Simulation summary

* SiH3O → Si(O)H2 + H (gas phase), parent molecule: siloxy radical: ωB97M-V//ωB97X-D3(BJ) (remark: not checked against measurements) dissociation energy at 0 K 1.28 eV
* reaction Pt(CO)3(g) → Pt(CO)2(g) + CO(g): B2GP-PLYP-D3(BJ)//ωB97X-D3(BJ) (remark: not checked against measurements) dissociation energy at 0 K 0.99 eV
* CF3Cl → CF2Cl + F (gas phase): ωB97M-V//ωB97X-D3(BJ) (remark: not checked against measurements) dissociation energy at 0 K 5.29 eV
* TiI3 → TiI2 + I (gas phase): CCSD(T)//ωB97X-D3(BJ) (remark: not checked against measurements; some of this molecule's thresholds have a large triples correction) dissociation energy at 0 K 2.93 eV
* the gas-phase dissociation SnH2F → SnHF + H: B2GP-PLYP-D3(BJ)//ωB97X-D3(BJ) (remark: not checked against measurements) dissociation energy at 0 K 1.42 eV
* Al(GeH3)Cl2 → Al(GeH3)Cl + Cl (gas phase): r²SCAN-D4//ωB97X-D3(BJ) (remark: not checked against measurements) dissociation energy at 0 K 4.90 eV
* reaction CH2SH(g) → CH2(g) + SH(g), parent molecule: sulfanylmethyl radical: B2GP-PLYP-D3(BJ)//ωB97X-D3(BJ) (remark: not checked against measurements) dissociation energy at 0 K 3.75 eV
* reaction TaCl4(NH2)(g) → TaCl4(g) + NH2(g): r²SCAN-D4//ωB97X-D3(BJ) (remark: not checked against measurements) dissociation energy at 0 K 3.61 eV
* gas-phase dissociation InH(NEtMe) → In(NEtMe) + H: r²SCAN-D4//ωB97X-D3(BJ) (remark: not checked against measurements) dissociation energy at 0 K 1.18 eV
* the gas-phase dissociation Ni(OMe)2 → Ni(OMe) + OCH3: B2GP-PLYP-D3(BJ)//ωB97X-D3(BJ) (remark: not checked against measurements; spin-contaminated; an electronic state is unsure) dissociation energy at 0 K 4.00 eV
* homolytic cleavage of the Cl–H bond in gaseous HCl: ωB97M-V//ωB97X-D3(BJ) (remark: not checked against measurements) dissociation energy at 0 K 4.39 eV
* gas-phase dissociation N2 → N + N, parent molecule: nitrogen: ωB97M-V//ωB97X-D3(BJ) (remark: not checked against measurements) dissociation energy at 0 K 9.81 eV